Simulation summary

- monoclinic C13H9CoNO5 [#15]: r2SCAN+rVV10 electron effective mass 3.90 electron masses
- cubic ScMgZrAl [#216]: r2SCAN absorption of a small sphere in water (400 to 700 nm) 16 μm²/μm³, absorption of a small sphere in water (700 to 1350 nm) 4.5 μm²/μm³
- hexagonal K2CrF6: r2SCAN+U electron mass (in the ab plane) 21 m_e
- orthorhombic NaAtO2F2 [#63]: r2SCAN nearest neighbours (At–O) 1.92 Å, nearest neighbours (At–F) 2.12 Å, nearest neighbours (Na–O) 2.31 Å
- trigonal CsCaInCl6 [#149]: r2SCAN+rVV10 shifted to the HSE06 gap refractive index at 589 nm (across c) 1.65, refractive index at 589 nm (along c) 1.64
- orthorhombic ErSi2 [#63]: r2SCAN volume 19.5 Å³ per atom
- monoclinic NaZn(BH4)3 [#14]: r2SCAN hole mass (at 10° from [10−1]) 2.5 m_e, hole mass (along b) 6.4 m_e, hole mass (at 21° from [101]) 11 m_e
- triclinic C26H24Cl6Ga2P2 [#2]: HSE06 computed least direct gap 4.88 eV, computed band gap with spin-orbit coupling 4.84 eV
- triclinic NaMnTiS3 [#2]: r2SCAN shifted to the HSE06 gap refractive index at 589 nm (nearly perpendicular to the bc plane) 2.43, refractive index at 589 nm (at 9° from b) 2.86, refractive index at 589 nm (nearly perpendicular to the ab plane) 3.96
- triclinic C12H13CsO9 [#2]: r2SCAN+rVV10 electron mass (at 14° from [10−1]) 4.8 m_e, electron mass (at 5° from [101]) 24 m_e, electron mass (at 6° from the normal to the ac plane) 28 m_e
- YNi4Zn8 [I4/mmm]: r2SCAN formation energy -0.31 eV per atom
- tetragonal Sc2Mg2Ir4B [#139]: r2SCAN colour CIELAB (L*) 78, colour CIELAB (a*) 4, colour CIELAB (b*) 8, colour CIELAB (C*) 9